First-principles data

Within M06-SX, SnAs (tin monoarsenide) (space group #194) (on the lattice of AlAs) is found to have a DOS near E<sub>F</sub> (about ±0.2 eV) of 0.201 states/eV per atom and an average v<sub>F</sub> of 13.42 10⁵ m/s.

Within PBEsol, V<sub>2</sub>MoCr (space group #216) (-1.5% biaxial strain in the (001) plane) is found to have a DOS near E<sub>F</sub> (about ±0.2 eV) of 0.828 states/eV per atom, an average v<sub>F</sub> of 5.153 10⁵ m/s, an elastic strain energy of 7.926 meV atom⁻¹ and an average in-plane stress (tensile positive) of -6.807 GPa.

Ti2NiPd (space group P4mm) was studied in LDA, where its DOS near E<sub>F</sub> (about ±0.2 eV) equals 1.069 states/eV per atom and its average v<sub>F</sub> equals 2.337 10⁵ m/s.

Bi2Te3-type diindium tritelluride (-1.2% uniaxial strain along [0001]) was studied in LDA, where its DOS near E<sub>F</sub> (about ±0.2 eV) equals 0.315 states/eV per atom.

Within optB88-vdW, MoIr (space group #187) is found to have a DOS near E<sub>F</sub> (about ±0.2 eV) of 0.793 states/eV per atom, an average v<sub>F</sub> of 5.784 10⁵ m/s, an intraband plasma frequency ω<sub>p</sub> (isotropic average) of 7.405 eV, a bare in-plane plasma frequency ω<sub>p</sub>,ab of 7.534 eV, an ω<sub>p</sub> ∥ c of 7.139 eV and a bulk resistivity × MFP, directional mean of 5.769 10⁻¹⁶ Ω m².

Within HSE06, Cu<sub>2</sub>In (space group #15) (-1.2% biaxial strain in the (010) plane) is found to have a DOS near E<sub>F</sub> (about ±0.2 eV) of 0.246 states/eV per atom, an elastic strain energy of 2.064 meV atom⁻¹ and an average in-plane stress (tensile positive) of -1.916 GPa.

TiNiCuAl (space group F-43m) (+1% biaxial strain in the (001) plane, other dimensions held) was studied in vdW-DF-C09, where its DOS near E<sub>F</sub> (about ±0.2 eV) equals 0.519 states/eV per atom, its average v<sub>F</sub> equals 3.113 10⁵ m/s, its elastic strain energy equals 3.016 meV atom⁻¹ and its average in-plane stress (tensile positive) equals 3.501 GPa.

CaAg<sub>2</sub>Ga<sub>3</sub> (space group #191) was studied in LDA, where its DOS near E<sub>F</sub> (about ±0.2 eV) equals 0.260 states/eV per atom.